With HSE06, we obtain for TaNbNi₂Si₂ (Pmn2₁) a near-Fermi-level density of states (DOS, window half-width ≈ 0.4 eV) of 0.396 states/eV per atom. With HISS, we obtain for ReSnTeS₂Se (Cm) (under biaxial strain of -1.5% in the (010) plane) a near-Fermi-level density of states (DOS, window half-width ≈ 0.4 eV) of 0.268 states/eV per atom. Calculations on Ni6InGaN (I-4m2) with LAK yield a near-Fermi-level density of states (DOS, window half-width ≈ 0.4 eV) of 0.573 states/eV per atom. With r2SCAN, we obtain for In2Al4N3As3 (P3m1) (on the lattice of Ga2Al4N3As3) a near-Fermi-level density of states (DOS, window half-width ≈ 0.4 eV) of 0.070 states/eV per atom. With AM05, we obtain for LaPt2Ge2 (I4/mmm) (on the lattice of UPt2Ge2) a near-Fermi-level density of states (DOS, window half-width ≈ 0.4 eV) of 0.667 states/eV per atom. With PBEsol+SOC, we obtain for Li₃NpSe₄ (Fmmm) a near-Fermi-level density of states (DOS, window half-width ≈ 0.4 eV) of 0.590 states/eV per atom, a largest single-site spin moment (m_max) of 2.173 μ_B and a largest single-atom μ_orb (magnitude) of 2.233 μ_B. With LDA, we obtain for TiNbSnS₆ (P3̄1c) (remark: doubtful: the average over energy may be far from the value at the Fermi level itself, and can even change the other way) a near-Fermi-level density of states (DOS, window half-width ≈ 0.4 eV) of 0.277 states/eV per atom. With rev-vdW-DF2, we obtain for Sn₄O₄TeS₃ (I4mm) a near-Fermi-level density of states (DOS, window half-width ≈ 0.4 eV) of 0.409 states/eV per atom. With rVV10, we obtain for ordered TiS₀.₂Se₁.₈ (P3m1) (same cell size and shape as Hf₅SSe₉) a near-Fermi-level density of states (DOS, window half-width ≈ 0.4 eV) of 0.629 states/eV per atom. With HISS, we obtain for CoRh₆Ag (P4/mmm) (remark: not the ground state) a near-Fermi-level density of states (DOS, window half-width ≈ 0.4 eV) of 0.667 states/eV per atom, a spin polarization near the Fermi level of -2.55 % and a largest single-site spin moment (m_max) of 2.569 μ_B. Calculations on MoAl5 (P321) with AM05 yield a near-Fermi-level density of states (DOS, window half-width ≈ 0.4 eV) of 0.237 states/eV per atom. Calculations on LaSbS (Pmmn) (same cell size and shape as LaAsS) with HSE06 (remark: doubtful) yield a near-Fermi-level density of states (DOS, window half-width ≈ 0.4 eV) of 0.061 states/eV per atom.